DFT results

We ran r2SCAN on an O atom (bonded to 3 In; 3.88 Å from the defect) at an O vacancy holding two H (charge 0; as two H on metals; the missing O was bonded to 2 In and 1 Ga; nearest metals Ga at 1.9 Å, In at 2.3 Å, In at 2.3 Å, In at 3.5 Å and Zn at 4.0 Å) in amorphous InGaZnO4 of low density (4.75 g/cm³) (remark: not checked against measurements; a learned potential made the glass; with the core hole its sign may differ) and found that its initial-state O 1s binding-energy shift (relative to its element's mean in the defect-free film) is -0.36 eV and its initial-state O 1s binding-energy shift (relative to the same atom without the defect) is 0.10 eV.